Computed values

At the Boltzmann equation in r²SCAN+U level, sodium cuprate(III) (NaCuO₂) (No. 63) (temperature: 300) shows an average lattice thermal conductivity at 300 K from the Boltzmann transport equation with r2SCAN+U of 14.88 W/m·K, a lowest directional κL at 300 K (r²SCAN+U) of 5.10 W/m·K, a maximum-to-minimum directional phonon thermal conductivity ratio at 300 K from r²SCAN+U of 6.4, a mean relative phonon linewidth at 300 K (r2SCAN+U) of 2.0 % and a coherence fraction κC/κL at 300 K (r2SCAN+U, BTE) of 2.03 %.
At the Boltzmann equation in r²SCAN+U level, MnFeO₂ (No. 115) (temperature: 300) (remark: without scattering by spins) shows an average lattice thermal conductivity at 300 K from the Boltzmann transport equation with r2SCAN+U of 9.07 W/m·K, a lattice thermal conductivity along the least conductive direction at 300 K (BTE, r2SCAN+U) of 7.90 W/m·K and a κL,max/κL,min at 300 K from the r²SCAN+U phonon BTE of 1.22.